DFT results

When Al<sub>3</sub>Fe<sub>4</sub>Si (space group P4/mmm) is calculated with DFT-r2SCAN, the maximum local magnetic moment is 2.56 μB, the net magnetization is 0.00 T, the Fermi-level spin polarization magnitude is 0.00 % and the energy gain of the FM state over the most stable alternative spin configuration is -28 meV per magnetic atom. When IrZnF<sub>6</sub> (space group R-3) is calculated with DFT-r2SCAN (remark: the magnetic order is undecided), the maximum local magnetic moment is 0.52 μB, the net magnetization is 0.12 T and the energy gain of the FM state over the most stable alternative spin configuration is 0.0 meV per magnetic atom. We ran r2SCAN+U on MoNb<sub>3</sub>O<sub>6</sub> (space group P1) and found that its maximum local magnetic moment is 1.18 μB, its net magnetization is 0.00 T and its Fermi-level spin polarization magnitude is 0.00 %. When SnTi<sub>4</sub> (space group P2<sub>1</sub>/m) is calculated with DFT-r2SCAN (remark: the magnetic order is undecided), the maximum local magnetic moment is 0.94 μB, the net magnetization is 0.10 T and the Fermi-level spin polarization magnitude is 19 %. We ran DFT-r2SCAN on IrSi (space group Pm-3m) and found that its maximum local magnetic moment is 0.56 μB, its net magnetization is 0.28 T, its Fermi-level spin polarization magnitude is 15 % and its energy gain of the FM state over the most stable alternative spin configuration is 32 meV per magnetic atom. When Fe38O39 (space group P-1) is calculated with r2SCAN+U, the maximum local magnetic moment is 3.91 μB, the net magnetization is 0.00 T and the energy gain of the FM state over the most stable alternative spin configuration is -35 meV per magnetic atom. When NbZrFeO<sub>6</sub> (space group P4<sub>2</sub>nm) is calculated with r2SCAN+U, the maximum local magnetic moment is 4.04 μB, the net magnetization is 0.00 T and the energy gain of the FM state over the most stable alternative spin configuration is -6 meV per magnetic atom. We ran r2SCAN+U on V<sub>2</sub>SnO<sub>6</sub> (space group C2/m) and found that its maximum local magnetic moment is 0.77 μB, its net magnetization is 0.00 T and its energy gain of the FM state over the most stable alternative spin configuration is -22 meV per magnetic atom. We ran DFT-HSE06 on Mn<sub>8</sub>MgSi<sub>10</sub>O<sub>30</sub> (space group P1) (remark: the magnetic order is undecided) and found that its maximum local magnetic moment is 4.25 μB, its net magnetization is 0.00 T and its energy gain of the FM state over the most stable alternative spin configuration is -7 meV per magnetic atom. We ran DFT-r2SCAN on Mn3C (space group Pnma) (remark: the magnetic order is undecided) and found that its maximum local magnetic moment is 2.86 μB, its net magnetization is 0.73 T and its Fermi-level spin polarization magnitude is 18 %. When V<sub>5</sub>BiO<sub>10</sub> (space group P1) is calculated with r2SCAN+U, the maximum local magnetic moment is 1.40 μB, the net magnetization is 0.447 T and the energy gain of the FM state over the most stable alternative spin configuration is 4 meV per magnetic atom. When Al<sub>2</sub>Fe<sub>15</sub>Nd<sub>2</sub> (space group R-3m) is calculated with DFT-r2SCAN (remark: 4f moments left out), the maximum local magnetic moment is 2.81 μB, the net magnetization is 1.58 T, the Fermi-level spin polarization magnitude is 59 % and the energy gain of the FM state over the most stable alternative spin configuration is 98 meV per magnetic atom. We ran DFT-r2SCAN on Ir<sub>5</sub>Co (space group Cmmm) and found that its maximum local magnetic moment is 2.03 μB, its net magnetization is 0.00 T, its Fermi-level spin polarization magnitude is 0.00 % and its energy gain of the FM state over the most stable alternative spin configuration is -145 meV per magnetic atom. We ran DFT-r2SCAN on Fe<sub>5</sub>Ti (space group Cmmm) and found that its maximum local magnetic moment is 2.63 μB, its net magnetization is 1.67 T and its Fermi-level spin polarization magnitude is 46 %. When Sr2CuF6 (space group Cmce) is calculated with r2SCAN+U+rVV10 (remark: the magnetic order is undecided), the maximum local magnetic moment is 0.79 μB, the net magnetization is 0.09 T and the energy gain of the FM state over the most stable alternative spin configuration is 0.0 meV per magnetic atom. When AlPu<sub>3</sub> (space group Pm-3m) is calculated with DFT-r2SCAN, the maximum local magnetic moment is 5.37 μB, the net magnetization is 2.04 T, the Fermi-level spin polarization magnitude is 9 % and the energy gain of the FM state over the most stable alternative spin configuration is 104 meV per magnetic atom.